{"compound": "monoclinic Ba2CN2Br2", "space_group": "C2/m", "system": "selenium incorporated on the bromine sublattice, 1 in 8", "method": "r2SCAN meta-GGA", "net spin magnetic moment per cell [μ_B]": 1, "largest on-site spin moment [μ_B]": 0.752}